Relaxed structures from a DFT study of interstitial Cu at the I2 stacking fault on (0001) in CdSe (P63mc)

They can include metastable forms, forms that only their symmetry keeps from distorting, and reference structures, such as a clean host or a free molecule. Many lattices were held, and may come from another functional. Learned potentials proposed many of the starting structures, and made any amorphous part.

A periodic cell with the fault and a point defect at one site (96 Cd, 1 Cu and 96 Se atoms, charge +1), relaxed in r2SCAN:
193
Lattice="13.0401 -7.5287 0 0 15.0574 0 -2.1733 -1.2548 28.355" pbc="T T T"
Cd 10.879 -3.767 -0.002
Cd 2.182 3.759 0.016
Cd 0.01 7.517 -0.002
Se 8.705 -0.008 2.649
Se 10.879 3.755 2.649
Se 8.703 7.521 2.649
Se 2.185 11.287 2.649
Se 6.535 -3.771 2.65
Se 10.886 -3.765 2.665
Se 0.012 -0.006 2.664
Se 4.356 -0.008 2.661
Se 2.186 3.756 2.686
Se 6.53 3.759 2.662
Se 0.011 7.512 2.666
Se 4.357 7.519 2.662
Cd 10.873 -6.279 3.516
Cd 4.36 -2.521 3.518
Cd 8.706 -2.515 3.521
Cd 2.186 1.241 3.539
Cd 6.535 1.245 3.517
Cd 10.877 1.246 3.52
Cd 4.363 5.014 3.54
Cd 8.71 5.013 3.518
Cd 2.182 8.78 3.516
Cd 6.533 8.778 3.517
Cd 0.01 12.537 3.518
Cd 0.014 5.011 3.56
Se 10.87 -6.278 6.188
Se 4.363 -2.529 6.189
Se 8.709 -2.513 6.192
Se 2.186 1.226 6.223
Se 6.538 1.244 6.189
Se 10.877 1.243 6.191
Se 0.02 5.007 6.24
Se 4.376 5.021 6.223
Se 8.717 5.014 6.189
Se 2.179 8.782 6.188
Se 6.537 8.778 6.188
Se 0.013 12.534 6.189
Cd 2.209 3.742 7.004
Cd 6.541 -3.773 7.061
Cd 10.867 -3.778 7.071
Cd -0.014 -0.02 7.052
Cd 4.38 -0.026 7.054
Cd 8.708 -0.009 7.071
Cd 6.558 3.748 7.054
Cd 10.883 3.75 7.061
Cd 0.012 7.536 7.07
Cd 4.356 7.55 7.052
Cd 8.704 7.52 7.064
Cd 2.186 11.288 7.065
Se 6.534 -3.765 9.732
Se 10.856 -3.765 9.741
Se -0.053 -0.023 9.727
Se 4.375 -0.023 9.73
Se 8.689 0.002 9.742
Se 6.554 3.752 9.729
Se 10.873 3.753 9.732
Se -0.005 7.54 9.74
Se 8.693 7.526 9.736
Se 4.339 7.583 9.727
Se 2.176 11.295 9.736
Se 2.166 3.766 9.804
Cd 2.152 1.119 10.527
Cd 4.449 5.101 10.525
Cd 10.842 -6.26 10.637
Cd 4.358 -2.536 10.609
Cd 8.689 -2.5 10.625
Cd 6.524 1.253 10.632
Cd 10.856 1.254 10.625
Cd 8.721 5.024 10.609
Cd -0.055 5.052 10.627
Cd 2.149 8.798 10.637
Cd 6.537 8.794 10.615
Cd -0.001 12.525 10.616
Cu 2.842 3.371 12.122
Se 10.841 -6.278 13.294
Se 4.366 -2.502 13.275
Se 8.695 -2.521 13.288
Se 6.549 1.237 13.295
Se 2.16 1.316 13.275
Se 10.876 1.257 13.288
Se -0.012 5.025 13.292
Se 4.281 4.996 13.272
Se 8.694 4.997 13.274
Se 2.163 8.807 13.295
Se 6.49 8.769 13.28
Se -0.005 12.578 13.28
Cd 8.662 -5.027 14.182
Cd 2.194 -1.313 14.183
Cd 6.54 -1.271 14.202
Cd 10.846 -1.244 14.194
Cd -0.066 2.526 14.211
Cd 8.716 2.499 14.202
Cd 2.124 6.323 14.212
Cd 6.573 6.279 14.179
Cd 10.85 6.275 14.189
Cd 4.338 10.05 14.19
Cd -0.011 10.066 14.183
Cd 4.445 2.452 14.296
Se 8.672 -5.018 16.836
Se 2.159 -1.223 16.825
Se 10.853 -1.248 16.846
Se 6.483 6.268 16.822
Se 10.843 6.275 16.84
Se -0.012 10.055 16.837
Se 4.332 10.058 16.841
Se 6.511 -1.249 16.851
Se -0.022 2.518 16.852
Se 4.33 2.517 16.901
Se 8.683 2.513 16.851
Se 2.155 6.288 16.852
Cd 6.51 -3.758 17.744
Cd 10.837 -3.757 17.738
Cd -0.031 0.004 17.734
Cd 8.684 0.005 17.749
Cd 2.137 3.785 17.749
Cd 10.856 3.77 17.745
Cd -0.022 7.549 17.739
Cd 8.662 7.529 17.719
Cd 4.327 7.552 17.735
Cd 2.156 11.317 17.724
Cd 4.341 -0.012 17.759
Cd 6.526 3.774 17.758
Se 6.513 -3.755 20.396
Se 10.856 -3.756 20.392
Se -0.009 0.008 20.387
Se 4.337 0.005 20.407
Se 8.686 0.009 20.401
Se 2.163 3.774 20.399
Se 6.515 3.776 20.406
Se 10.86 3.775 20.397
Se -0.009 7.54 20.393
Se 4.339 7.538 20.387
Se 8.68 7.535 20.376
Se 2.164 11.308 20.38
Cd 8.685 -5.016 21.274
Cd 2.159 -1.248 21.287
Cd 6.515 -1.248 21.288
Cd 10.86 -1.247 21.281
Cd -0.012 2.517 21.277
Cd 4.338 2.519 21.281
Cd 8.69 2.518 21.286
Cd 2.164 6.287 21.277
Cd 6.512 6.289 21.284
Cd 10.854 6.288 21.271
Cd 4.334 10.05 21.268
Cd -0.004 10.05 21.276
Se 8.694 -5.02 23.931
Se 2.167 -1.252 23.941
Se 6.517 -1.253 23.942
Se 10.866 -1.257 23.937
Se -0.003 2.51 23.934
Se 4.341 2.512 23.937
Se 8.692 2.51 23.941
Se 2.17 6.273 23.934
Se 6.519 6.278 23.938
Se 10.864 6.279 23.929
Se -0.001 10.038 23.933
Se 4.343 10.041 23.926
Cd 6.519 -3.768 24.807
Cd 10.866 -3.767 24.817
Cd -0.007 0.004 24.821
Cd 4.342 0.002 24.816
Cd 8.695 -0.002 24.816
Cd 2.168 3.765 24.819
Cd 6.516 3.766 24.81
Cd 10.867 3.77 24.806
Cd -0.002 7.529 24.814
Cd 4.341 7.532 24.807
Cd 8.694 7.531 24.818
Cd 2.172 11.294 24.81
Se 6.532 -3.773 27.469
Se 10.88 -3.774 27.48
Se 0.007 0 27.483
Se 4.352 -0.005 27.477
Se 8.706 -0.009 27.477
Se 2.177 3.757 27.481
Se 6.526 3.757 27.472
Se 10.875 3.762 27.469
Se 0.007 7.52 27.477
Se 4.352 7.523 27.47
Se 8.704 7.526 27.479
Se 2.182 11.288 27.472
Cd 4.357 -5.025 28.339
Cd 2.179 -1.261 28.347
Cd 6.528 -1.263 28.337
Cd 4.354 2.505 28.349
Cd 8.703 2.504 28.337
Cd 2.182 6.267 28.348
Cd 6.527 6.268 28.336
Cd 0.007 10.033 28.337
Cd -2.164 -1.261 28.351

A periodic cell with the fault and a point defect at one site (96 Cd, 1 Cu and 96 Se atoms, charge +1), relaxed in r2SCAN:
193
Lattice="13.0401 -7.5287 0 0 15.0574 0 -2.1733 -1.2548 28.355" pbc="T T T"
Cd 2.16 3.758 0.018
Cd 6.503 3.76 -0.002
Cd 4.333 7.517 -0.002
Se 6.503 -3.777 2.65
Se 10.848 3.756 2.65
Se 8.675 7.518 2.65
Se 10.851 -3.772 2.662
Se -0.014 -0.01 2.662
Se 4.329 -0.008 2.663
Se 8.678 -0.01 2.65
Se 2.155 3.754 2.688
Se 6.496 3.76 2.666
Se -0.016 7.517 2.663
Se 4.331 7.51 2.666
Se 2.156 11.285 2.65
Cd 10.846 -6.286 3.516
Cd 4.331 -2.522 3.518
Cd 8.672 -2.519 3.519
Cd 2.156 1.238 3.54
Cd 6.508 1.246 3.517
Cd 10.848 1.248 3.517
Cd -0.023 5.012 3.54
Cd 8.676 5.011 3.521
Cd 2.16 8.777 3.517
Cd 6.504 8.773 3.521
Cd -0.019 12.534 3.519
Cd 4.328 5.008 3.559
Se 10.85 -6.286 6.189
Se 4.335 -2.523 6.188
Se 8.671 -2.515 6.19
Se 2.161 1.225 6.223
Se 6.518 1.25 6.188
Se 10.85 1.249 6.188
Se -0.03 5.021 6.224
Se 4.327 5.006 6.239
Se 8.679 5.015 6.192
Se 2.17 8.781 6.188
Se 6.51 8.771 6.192
Se -0.015 12.528 6.19
Cd 2.138 3.742 7.003
Cd 6.504 -3.779 7.062
Cd 10.829 -3.783 7.054
Cd -0.033 -0.027 7.055
Cd 4.362 -0.02 7.052
Cd 8.685 -0.01 7.064
Cd 6.52 3.75 7.07
Cd 10.847 3.756 7.062
Cd -0.008 7.549 7.052
Cd 4.336 7.534 7.07
Cd 8.679 7.519 7.071
Cd 2.162 11.288 7.064
Se 6.516 -3.775 9.732
Se 10.835 -3.778 9.73
Se -0.026 -0.023 9.73
Se 4.401 -0.021 9.727
Se 8.697 -0.002 9.736
Se 6.535 3.764 9.74
Se 10.857 3.763 9.732
Se 4.355 7.54 9.74
Se 8.701 7.531 9.742
Se 0.011 7.583 9.727
Se 2.175 11.295 9.736
Se 2.184 3.768 9.801
Cd 2.196 1.123 10.525
Cd -0.101 5.102 10.524
Cd 10.866 -6.276 10.633
Cd 4.351 -2.53 10.616
Cd 8.668 -2.505 10.608
Cd 6.547 1.269 10.636
Cd 10.852 1.266 10.616
Cd 8.702 5.029 10.625
Cd 4.406 5.051 10.625
Cd 2.201 8.797 10.636
Cd 6.535 8.782 10.625
Cd -0.007 12.52 10.608
Cu 1.513 3.384 12.122
Se 10.843 -6.288 13.295
Se 4.355 -2.476 13.28
Se 8.697 -2.53 13.273
Se 10.901 1.244 13.279
Se 2.192 1.322 13.272
Se 6.551 1.253 13.293
Se 0.068 5.001 13.272
Se 4.363 5.027 13.29
Se 8.696 5.011 13.288
Se 2.188 8.81 13.294
Se 6.514 8.789 13.288
Se -0.015 12.56 13.274
Cd 8.675 -5.028 14.201
Cd 2.157 -1.305 14.18
Cd 6.541 -1.252 14.187
Cd 10.815 -1.245 14.18
Cd 4.419 2.529 14.211
Cd 8.728 2.505 14.183
Cd 2.227 6.326 14.211
Cd 6.544 6.287 14.193
Cd 10.851 6.261 14.201
Cd 0.014 10.054 14.188
Cd 4.361 10.07 14.183
Cd -0.093 2.456 14.294
Se 6.546 -1.25 16.838
Se 10.903 -1.256 16.822
Se 2.189 -1.221 16.822
Se 8.716 2.515 16.837
Se 6.535 6.284 16.845
Se 0.016 10.06 16.839
Se 4.362 10.057 16.837
Se 8.705 -5.013 16.85
Se 0.016 2.52 16.9
Se 4.37 2.519 16.851
Se 2.192 6.29 16.851
Se 10.877 6.283 16.85
Cd 6.534 -3.756 17.744
Cd 4.378 0.006 17.733
Cd 8.725 0.005 17.721
Cd 2.21 3.786 17.749
Cd 6.55 3.775 17.739
Cd 10.88 3.773 17.744
Cd 8.704 7.536 17.749
Cd 0.02 7.555 17.734
Cd 4.369 7.551 17.738
Cd 2.192 11.32 17.721
Cd 10.862 -3.751 17.758
Cd 0.008 -0.009 17.758
Se 6.528 -3.757 20.397
Se 10.871 -3.753 20.407
Se 0.008 0.004 20.406
Se 4.354 0.006 20.386
Se 8.707 0.004 20.377
Se 2.182 3.772 20.399
Se 6.529 3.772 20.392
Se 10.874 3.773 20.397
Se 0.006 7.537 20.387
Se 4.354 7.538 20.392
Se 8.701 7.537 20.401
Se 2.18 11.308 20.378
Cd 8.698 -5.012 21.289
Cd 2.186 -1.249 21.286
Cd 6.531 -1.244 21.27
Cd 10.875 -1.241 21.287
Cd 0.007 2.517 21.282
Cd 4.357 2.514 21.276
Cd 8.701 2.511 21.271
Cd 2.18 6.285 21.276
Cd 6.526 6.281 21.28
Cd 10.871 6.28 21.288
Cd 0.012 10.048 21.27
Cd 4.349 10.05 21.271
Se 8.688 -5.02 23.944
Se 2.166 -1.254 23.94
Se 6.513 -1.253 23.928
Se 10.861 -1.257 23.941
Se -0.008 2.508 23.939
Se 4.337 2.508 23.933
Se 8.686 2.506 23.929
Se 2.164 6.27 23.933
Se 6.513 6.273 23.937
Se 10.861 6.274 23.943
Se -0.005 10.035 23.929
Se 4.337 10.037 23.929
Cd 6.51 -3.764 24.805
Cd 10.862 -3.767 24.823
Cd -0.007 0.001 24.823
Cd 4.341 0 24.815
Cd 8.685 -0.002 24.811
Cd 2.165 3.762 24.818
Cd 6.512 3.76 24.807
Cd 10.86 3.759 24.805
Cd -0.005 7.528 24.816
Cd 4.336 7.527 24.807
Cd 8.685 7.526 24.819
Cd 2.165 11.291 24.811
Se 6.506 -3.772 27.468
Se 10.857 -3.774 27.485
Se -0.014 -0.002 27.485
Se 4.331 -0.004 27.477
Se 8.681 -0.008 27.473
Se 2.154 3.754 27.481
Se 6.502 3.755 27.47
Se 10.852 3.758 27.468
Se -0.012 7.519 27.478
Se 4.328 7.52 27.47
Se 8.68 7.522 27.481
Se 2.159 11.289 27.472
Cd 8.678 -5.024 28.348
Cd 2.159 -1.261 28.349
Cd 6.505 -1.263 28.338
Cd 10.853 -1.263 28.35
Cd 8.678 2.503 28.338
Cd 6.503 6.265 28.338
Cd 10.854 6.265 28.348
Cd -0.015 10.031 28.338
Cd 4.332 10.03 28.338

A periodic cell with the fault and a point defect at one site (96 Cd, 1 Cu and 96 Se atoms, charge +1), relaxed in r2SCAN:
193
Lattice="13.0401 -7.5287 0 0 15.0574 0 -2.1733 -1.2548 28.355" pbc="T T T"
Cd 6.543 -3.778 -0.002
Cd 10.83 -3.783 0
Cd 8.721 -0.004 -0.001
Cd 13.035 0.032 -0.002
Cd 10.851 3.772 0.002
Cd 8.687 7.519 0.001
Cd 13.01 7.516 0.02
Cd 4.352 7.561 -0.001
Cd 2.134 11.278 0
Cu 2.892 1.671 1.364
Se 4.28 0.077 2.635
Se 2.206 3.67 2.635
Se 10.829 -3.796 2.66
Se 6.487 -3.748 2.659
Se -0.052 -0.029 2.694
Se 8.661 -0.013 2.66
Se 10.837 3.735 2.664
Se 6.522 3.766 2.652
Se -0.004 7.493 2.659
Se 4.318 7.509 2.66
Se 8.652 7.519 2.664
Se 2.127 11.278 2.659
Cd 4.29 -2.524 3.512
Cd 10.85 1.221 3.545
Cd -0.042 4.979 3.513
Cd 6.482 8.788 3.545
Cd 10.807 -6.296 3.578
Cd 8.67 -2.514 3.566
Cd 6.515 1.277 3.556
Cd 4.363 5.006 3.556
Cd 8.689 5.018 3.573
Cd 2.156 8.767 3.566
Cd -0.049 12.508 3.578
Cd 2.006 1.16 3.848
Se 10.849 -6.286 6.23
Se 4.331 -2.505 6.172
Se 8.689 -2.524 6.218
Se 6.511 1.246 6.208
Se 10.859 1.238 6.202
Se 0.001 4.995 6.173
Se 4.341 5.006 6.208
Se 8.684 5.008 6.226
Se 2.164 8.777 6.217
Se 6.506 8.777 6.202
Se -0.014 12.53 6.23
Se 2.152 1.238 6.403
Cd 6.5 -3.771 7.082
Cd 10.867 -3.773 7.108
Cd 4.387 -0.037 7.147
Cd 8.689 -0.012 7.099
Cd 10.852 3.739 7.113
Cd 2.167 3.81 7.148
Cd 6.513 3.753 7.116
Cd -0.01 7.507 7.082
Cd 4.34 7.52 7.097
Cd 8.669 7.52 7.113
Cd 2.173 11.288 7.108
Cd -0.07 -0.047 7.174
Se 6.504 -3.773 9.741
Se -0.008 7.507 9.741
Se 10.863 -3.776 9.761
Se -0.02 -0.019 9.815
Se 4.347 -0.017 9.792
Se 8.684 -0.012 9.754
Se 10.86 3.747 9.767
Se 2.166 3.761 9.793
Se 6.512 3.751 9.769
Se 4.339 7.513 9.753
Se 8.681 7.518 9.767
Se 2.169 11.283 9.761
Cd 8.68 -2.524 10.625
Cd 10.863 1.233 10.634
Cd 8.688 5.007 10.647
Cd 2.162 8.766 10.625
Cd 6.506 8.778 10.633
Cd 10.843 -6.279 10.667
Cd 4.341 -2.531 10.664
Cd 2.166 1.242 10.655
Cd 6.523 1.245 10.661
Cd -0.015 5.013 10.664
Cd 4.348 5.013 10.66
Cd -0.008 12.518 10.666
Se 10.865 -6.278 13.32
Se 4.346 -2.519 13.315
Se 8.692 -2.52 13.285
Se 2.178 1.247 13.313
Se 6.528 1.249 13.313
Se 10.872 1.241 13.292
Se 0.001 5.008 13.315
Se 4.356 5.013 13.313
Se 8.703 5.014 13.303
Se 2.172 8.772 13.285
Se 6.519 8.779 13.291
Se 0.005 12.534 13.319
Cd 8.687 -5.023 14.182
Cd 2.174 -1.261 14.194
Cd 6.526 -1.265 14.175
Cd 10.86 -1.266 14.173
Cd 0.004 2.498 14.193
Cd 4.352 2.502 14.187
Cd 8.707 2.504 14.176
Cd 2.178 6.268 14.175
Cd 6.532 6.273 14.176
Cd 10.874 6.267 14.19
Cd 0.003 10.02 14.181
Cd 4.343 10.022 14.173
Se 8.7 -5.019 16.842
Se 6.53 -1.254 16.836
Se 10.873 -1.256 16.834
Se 4.358 2.511 16.846
Se 8.709 2.513 16.837
Se 2.184 6.275 16.836
Se 6.535 6.278 16.837
Se 0.008 10.037 16.841
Se 4.353 10.038 16.833
Se 2.179 -1.252 16.854
Se 0.009 2.506 16.854
Se 10.883 6.278 16.851
Cd 6.525 -3.763 17.707
Cd 10.874 -3.762 17.714
Cd 0.01 0.002 17.745
Cd 4.358 0 17.714
Cd 8.703 0.004 17.707
Cd 2.183 3.768 17.714
Cd 6.535 3.768 17.707
Cd 10.878 3.768 17.719
Cd 0.008 7.526 17.707
Cd 4.359 7.529 17.707
Cd 8.707 7.53 17.719
Cd 2.182 11.291 17.714
Se 6.532 -3.756 20.374
Se 10.877 -3.756 20.383
Se 0.016 0.01 20.415
Se 4.364 0.007 20.382
Se 8.709 0.012 20.373
Se 2.188 3.775 20.382
Se 6.538 3.774 20.375
Se 10.881 3.779 20.387
Se 0.013 7.535 20.374
Se 4.365 7.536 20.373
Se 8.713 7.533 20.387
Se 2.186 11.298 20.382
Cd 8.701 -5.012 21.243
Cd 6.541 -1.247 21.241
Cd 10.879 -1.244 21.242
Cd 4.366 2.521 21.238
Cd 8.708 2.519 21.247
Cd 2.19 6.288 21.241
Cd 6.535 6.281 21.247
Cd 0.01 10.042 21.243
Cd 4.362 10.044 21.242
Cd 2.198 -1.253 21.252
Cd 0.013 2.531 21.252
Cd 10.879 6.281 21.274
Se 8.695 -5.015 23.915
Se 2.213 -1.261 23.935
Se 6.547 -1.248 23.911
Se 10.877 -1.24 23.912
Se 4.364 2.523 23.91
Se 8.707 2.524 23.917
Se 0.012 2.551 23.936
Se 2.189 6.298 23.911
Se 6.536 6.283 23.918
Se 0 10.043 23.915
Se 4.362 10.045 23.912
Se 10.882 6.287 23.954
Cd 0.041 0.026 24.672
Cd 6.527 -3.752 24.787
Cd 10.849 -3.742 24.777
Cd 4.389 0.02 24.774
Cd 8.709 0.017 24.79
Cd 2.209 3.796 24.775
Cd 6.536 3.777 24.789
Cd 10.876 3.765 24.803
Cd 0.011 7.534 24.787
Cd 4.366 7.539 24.79
Cd 8.695 7.543 24.803
Cd 2.18 11.271 24.776
Se 4.385 0.014 27.448
Se 2.201 3.798 27.448
Se 6.514 -3.757 27.457
Se 10.803 -3.734 27.454
Se -0.009 -0.001 27.469
Se 8.695 0.016 27.461
Se 6.516 3.767 27.458
Se 10.853 3.772 27.474
Se -0.001 7.527 27.457
Se 4.357 7.529 27.46
Se 8.689 7.521 27.474
Se 2.163 11.227 27.454
Cd 2.281 -1.346 28.223
Cd -0.028 2.654 28.224
Cd 4.353 2.517 28.35

A periodic cell with the fault and a point defect at one site (96 Cd, 1 Cu and 96 Se atoms, charge +1), relaxed in r2SCAN:
193
Lattice="13.0401 -7.5287 0 0 15.0574 0 -2.1733 -1.2548 28.355" pbc="T T T"
Cd 6.536 -3.759 0.007
Cd 10.881 -3.756 0.004
Cd 0.013 0.007 0.005
Cd 8.713 0.004 0.001
Cd 6.541 3.775 0.011
Cd 10.878 3.775 0.013
Cd 0.014 7.538 0.008
Cd 4.361 7.542 0.001
Cd 8.709 7.531 0.013
Cd 2.188 11.3 0.003
Se 6.526 -3.761 2.673
Se 10.869 -3.763 2.668
Se 0.003 0.001 2.669
Se 4.349 -0.005 2.66
Se 8.707 -0.003 2.665
Se 2.171 3.768 2.66
Se 6.531 3.77 2.676
Se 10.867 3.769 2.677
Se 0.006 7.531 2.673
Se 4.352 7.542 2.665
Se 8.698 7.526 2.677
Se 2.176 11.294 2.667
Cd 10.871 -6.271 3.54
Cd 4.348 -2.512 3.544
Cd 8.699 -2.509 3.549
Cd 6.527 1.249 3.517
Cd 2.18 1.258 3.527
Cd 10.874 1.259 3.546
Cd -0.001 5.021 3.544
Cd 4.345 5.027 3.517
Cd 2.178 8.788 3.549
Cd 6.528 8.786 3.546
Cd 0.005 12.549 3.54
Cd 8.701 5.023 3.571
Se 10.862 -6.279 6.212
Se 4.331 -2.525 6.214
Se 8.694 -2.519 6.22
Se 6.518 1.23 6.185
Se 2.172 1.254 6.197
Se 10.863 1.26 6.217
Se -0.021 5.014 6.214
Se 4.324 5.03 6.185
Se 8.687 5.015 6.242
Se 2.166 8.789 6.22
Se 6.522 8.778 6.217
Se -0.007 12.546 6.211
Cd 6.483 3.743 7.021
Cd 6.513 -3.767 7.076
Cd 10.858 -3.781 7.106
Cd 0 0 7.061
Cd 4.341 -0.01 7.061
Cd 8.693 -0.006 7.075
Cd 2.161 3.764 7.061
Cd 10.871 3.763 7.1
Cd -0.006 7.524 7.076
Cd 4.341 7.531 7.075
Cd 8.694 7.533 7.1
Cd 2.155 11.294 7.106
Se 0.013 0.008 9.743
Se 4.335 -0.019 9.734
Se 6.439 3.718 9.69
Se 2.151 3.764 9.734
Se 6.504 -3.772 9.751
Se 10.843 -3.799 9.783
Se 8.691 -0.01 9.751
Se 10.874 3.769 9.782
Se -0.015 7.519 9.751
Se 4.337 7.532 9.751
Se 8.701 7.533 9.782
Se 2.131 11.29 9.783
Cd 8.622 4.978 10.45
Cd 4.326 -2.522 10.603
Cd 8.672 -2.518 10.624
Cd 6.508 1.227 10.609
Cd 10.857 1.245 10.624
Cd 2.188 1.263 10.6
Cd -0.022 5.008 10.603
Cd 4.316 5.023 10.609
Cd 2.156 8.769 10.625
Cd 6.506 8.781 10.624
Cd 10.898 -6.302 10.658
Cd -0.009 12.589 10.658
Se 8.289 4.786 13.13
Se 4.318 -2.551 13.279
Se 8.697 -2.542 13.295
Se 6.461 1.168 13.277
Se 2.177 1.257 13.281
Se 10.885 1.276 13.297
Se -0.05 5.015 13.279
Se 4.242 5.013 13.277
Se 2.146 8.803 13.295
Se 6.548 8.789 13.297
Se 10.918 -6.412 13.379
Se -0.094 12.661 13.378
Cd 10.328 5.964 13.948
Cd 8.731 -5.036 14.214
Cd 6.498 -1.331 14.186
Cd 2.242 -1.23 14.203
Cd 10.837 -1.238 14.184
Cd 8.639 2.34 14.203
Cd 4.357 2.516 14.181
Cd 0.055 2.557 14.203
Cd 2.096 6.294 14.186
Cd 6.346 6.311 14.203
Cd 4.347 10.004 14.184
Cd 0.004 10.08 14.214
Cu -0.658 -0.38 14.811
Se 10.934 6.312 16.69
Se 6.554 -1.241 16.841
Se 10.892 -1.226 16.84
Se 4.373 2.525 16.836
Se 8.731 2.539 16.84
Se 2.203 6.296 16.841
Se 6.565 6.291 16.84
Se 4.385 10.045 16.84
Se 8.729 -4.983 16.857
Se 2.216 -1.245 16.857
Se 0.03 2.541 16.857
Se 0.049 10.05 16.857
Cd 4.4 0.025 17.748
Cd 8.723 0.024 17.747
Cd 2.221 3.798 17.748
Cd 6.544 3.778 17.73
Cd 10.926 3.791 17.7
Cd 4.383 7.542 17.748
Cd 8.747 7.566 17.7
Cd 6.539 -3.741 17.752
Cd 10.892 -3.719 17.755
Cd 0.077 0.045 17.767
Cd 0.03 7.533 17.753
Cd 2.225 11.292 17.755
Se 6.546 -3.753 20.402
Se 10.895 -3.748 20.403
Se 0.019 0.01 20.396
Se 4.374 0.016 20.399
Se 8.716 0.014 20.397
Se 2.202 3.778 20.399
Se 6.545 3.777 20.383
Se 10.89 3.793 20.353
Se 0.024 7.544 20.403
Se 4.372 7.539 20.398
Se 8.73 7.533 20.353
Se 2.203 11.307 20.402
Cd 8.721 -5.019 21.27
Cd 2.205 -1.241 21.286
Cd 6.545 -1.242 21.293
Cd 10.889 -1.237 21.292
Cd 0.029 2.528 21.286
Cd 4.376 2.525 21.292
Cd 8.724 2.53 21.265
Cd 2.197 6.288 21.293
Cd 6.554 6.287 21.265
Cd 10.882 6.282 21.292
Cd 4.375 10.046 21.291
Cd 0.015 10.061 21.269
Se 8.716 -5.015 23.927
Se 2.195 -1.242 23.939
Se 6.541 -1.244 23.946
Se 10.885 -1.243 23.944
Se 0.023 2.52 23.94
Se 4.369 2.521 23.944
Se 8.718 2.524 23.923
Se 2.194 6.285 23.946
Se 6.546 6.286 23.923
Se 10.886 6.284 23.939
Se 4.368 10.046 23.944
Se 0.016 10.053 23.926
Cd 6.545 -3.758 24.819
Cd 10.885 -3.756 24.817
Cd 0.02 0.01 24.823
Cd 4.368 0.012 24.831
Cd 8.713 0.019 24.823
Cd 2.196 3.775 24.831
Cd 6.548 3.779 24.814
Cd 10.886 3.773 24.827
Cd 0.019 7.545 24.819
Cd 4.374 7.534 24.822
Cd 8.711 7.539 24.827
Cd 2.191 11.302 24.816
Se 6.535 -3.759 27.479
Se 10.878 -3.754 27.477
Se 0.013 0.006 27.481
Se 4.363 0.009 27.489
Se 8.71 0.013 27.483
Se 2.191 3.772 27.49
Se 6.537 3.773 27.476
Se 10.879 3.771 27.485
Se 0.013 7.538 27.479
Se 4.367 7.535 27.483
Se 8.706 7.535 27.485
Se 2.189 11.295 27.476
Cd 2.187 -1.253 28.351
Cd 0.01 2.519 28.351
